DFT results

Within r2SCAN+rVV10, Ca₂MgSn₃Te₆ (space group C2/m, #12) is found to have a rms displacement along one axis at 298 K (Ca) of 0.111 Å, a rms displacement along one axis at 298 K (Mg) of 0.150 Å, a rms displacement along one axis at 298 K (Sn) of 0.130 Å and a rms displacement along one axis at 298 K (Te) of 0.110 Å.
Within r²SCAN, CaZr(BO₃)₂ (space group R3̄, #148) (at 300 K) is found to have a median free path (heat carriers) of 23 nm, a median speed (heat carriers) of 3.4 km/s and a median lifetime (heat carriers) of 5.9 ps.
PbPa₂O₆ (space group P3̄m1, #164) was studied in r²SCAN, where its mean on site force constant (Pb) equals 81 N/m, its mean on site force constant (Pa) equals 386 N/m and its mean on site force constant (O) equals 148 N/m.
Within r²SCAN, PbBAsO5 (space group P31) is found to have a powder d of 1.10 pm/V, a largest d with pump and harmonic polarised alike of 1.56 pm/V and a Miller ratio of 0.056 pm/V.
Within r²SCAN, Cd₂Nb₂O₇ (space group Ima2, #46) is found to have a mean phonon frequency (Cd) of 98 cm-1, a mean phonon frequency (Nb) of 239 cm-1 and a mean phonon frequency (O) of 398 cm-1.
Within r2SCAN+SOC, BaSnO₂ (space group P2₁/c, #14) is found to have a undoped conductivity over relaxation time (best conducting, 900 K) of 0.00012 ×10¹⁸ per Ω m s, a undoped conductivity over relaxation time (second, 900 K) of 9.8e-05 ×10¹⁸ per Ω m s and a undoped conductivity over relaxation time (third, 900 K) of 9e-05 ×10¹⁸ per Ω m s.
Ca₂CrO₃(PO₄) (space group Cm, #8) was studied in r2SCAN+U and HSE06, where its largest clamped film e31f equals 1.08 C/m² and its largest harvesting figure equals 11.4 GPa.
Within r2SCAN+U, K2Mn3V2O8(CO3) (space group P63/m) (at 600 K) is found to have a cubic forces at classical thermal displacements percent of harmonic of 22, a four phonon percent of heat carrying phonons scattering of 22 and a tunnelling percent of conductivity of 42.